We ran SOGGA on Ag3Co4Ti in I4/mmm, #139 and found that its magnetic moment is 0.61 μB/atom.